Simulation summary

bare Cu(111), surface Cu atom (bonded to 9 Cu, and to W of the adsorbate; level with the adsorbate-free surface's top heavy atom; one of 2 alike) beside the adsorbed product of the step W(CO)6 → W(CO)5* + CO*, coverage 1.14 per nm²
functional: r²SCAN+rVV10
remark: the product may have lower forms
minimum bond distance r_min(Cu–Cu): 2.47 Å
length of the longest copper–copper bond: 2.66 Å
interatomic distance of the Cu-W bond (substrate to adsorbate): 2.68 Å